Simulation summary

Task: estimate the r2SCAN result for tetragonal WTa2AlLiO10 in P-421m, No. 113.
Answer: bulk modulus B 149 GPa

Q: What does r2SCAN give for monoclinic ZnCu3Ni9V3 in P21/m, No. 11?
A: The bulk modulus B is 211 GPa.

Task: estimate the r2SCAN+rVV10 result for tetragonal Zn2AsBr in I-42d, No. 122.
Answer: bulk modulus B 45 GPa

Task: estimate the r2SCAN result for hexagonal PaB2 in P6/mmm, No. 191.
Answer: bulk modulus B 199 GPa

Q: What does r2SCAN give for Pd12Cu3Sn4 in P63/m?
A: The bulk modulus B is 162 GPa.

Q: What does r2SCAN+rVV10 give for monoclinic Bi3Sr8AsTe2 in C2, No. 5?
A: The bulk modulus B is 34 GPa.

Task: estimate the r2SCAN result for rhombohedral ScH2Br in R-3m, No. 166.
Answer: bulk modulus B 32 GPa

Task: estimate the r2SCAN+rVV10 result for HgCd2F6 in P-3m1.
Answer: bulk modulus B 115 GPa

Q: What does r2SCAN give for monoclinic Sn3O4 in P21/c, No. 14?
A: The bulk modulus B is 33 GPa.

Q: What does r2SCAN+rVV10 give for GeSi4C5 in I-4?
A: The bulk modulus B is 222 GPa.

Q: What does r2SCAN give for Ta2MnAl3 in R-3m?
A: The bulk modulus B is 161 GPa.

Q: What does r2SCAN give for monoclinic IrCo3 in P2/c, No. 13?
A: The bulk modulus B is 240 GPa.

Task: estimate the r2SCAN result for orthorhombic ScCaBO4 in Pnma, No. 62.
Answer: bulk modulus B 131 GPa

Q: What does r2SCAN give for tetragonal AlCo4Mn2Sb in I41/amd, No. 141?
A: The bulk modulus B is 190 GPa.

Task: estimate the r2SCAN result for trigonal Ta6Hf2KC4Se8 in P-3m1, No. 164.
Answer: bulk modulus B 46 GPa

Task: estimate the r2SCAN result for tetragonal GdLiOSe in P4/nmm, No. 129.
Answer: bulk modulus B 69 GPa

Q: What does r2SCAN give for Chevrel-phase Mo6DySe8?
A: The bulk modulus B is 81 GPa.

Q: What does r2SCAN+D4 give for trigonal CdP2O6N2H6 in P-3, No. 147?
A: The bulk modulus B is 54 GPa.

Q: What does r2SCAN+rVV10 give for tetragonal SnSe2 in I41/acd, No. 142?
A: The bulk modulus B is 18 GPa.

Q: What does r2SCAN give for Li2HgCl4 in Fd-3m?
A: The bulk modulus B is 33 GPa.

Task: estimate the r2SCAN result for Rb2Th4SbO4(AsO4)5 in C2.
Answer: bulk modulus B 75 GPa

Q: What does r2SCAN give for BaMg2N2 in P-3m1?
A: The bulk modulus B is 92 GPa.

Q: What does r2SCAN give for tetragonal AlMn2La2Na2O10 in I4/mmm, No. 139?
A: The bulk modulus B is 139 GPa.

Task: estimate the PBEsol result for Mg2Zr3N5 in I4/mmm.
Answer: bulk modulus B 225 GPa

Q: What does r2SCAN give for tetragonal NiMo4Ge3 in I4/mcm, No. 140?
A: The bulk modulus B is 225 GPa.

Task: estimate the r2SCAN+D4 result for tetragonal Ta4S in P4/nmm, No. 129.
Answer: bulk modulus B 98 GPa

Task: estimate the r2SCAN+U result for orthorhombic MoRhO4 in Cmmm, No. 65.
Answer: bulk modulus B 259 GPa

Q: What does r2SCAN+U+rVV10 give for tetragonal V2O5 in P4/nmm, No. 129?
A: The bulk modulus B is 68 GPa.
When V2O5 (Pmmn) is measured, the bulk modulus is 50 GPa.

Q: What does r2SCAN give for tetragonal ordered NaGa0.5Al0.5O2 in I-4, No. 82?
A: The bulk modulus B is 80 GPa.

Task: estimate the r2SCAN result for orthorhombic ZnNi4B4 in Immm, No. 71.
Answer: bulk modulus B 223 GPa

Task: estimate the r2SCAN+rVV10 result for triclinic Hg10MgEuSe4S8 in P1, No. 1.
Answer: bulk modulus B 35 GPa

Task: estimate the r2SCAN result for ZrIn3 in I4/mmm.
Answer: bulk modulus B 85 GPa